{"formula": "low-density a-InGaZnO4 (ρ = 4.75 g/cm³)", "case": "Ga atom (bonded to 4 O at 1.83 to 1.89 Å), melt-quench model no. 4, without defects", "xc": "r2SCAN meta-GGA", "remark": "such values missed their lab check; a learned potential made the glass", "nuclear quadrupole coupling constant C_Q of ⁷¹Ga [MHz]": 15.0, "EFG tensor asymmetry": 0.55}